Calculated properties

When a pair made of a Ge dopant on a Zr site and a Si dopant on a Zr site (Ge_Zr–Si_Zr) in monoclinic zirconia [P2_1/c] (charge +1, spin 1/2, about C1 symmetry, nucleus: Zr with 7 O at 2.00 to 2.44 Å, 2.12 Å from the atom with the most spin) is calculated with r2SCAN on HSE06 geometries (remark: the isotropic part lacks core polarization; in a test radical the isotropic part was over 25% off the all-electron value), the Zr-91 spin-dipolar hyperfine constant A_dip (A∥ = A_iso + 2A_dip) is 0.72 MHz.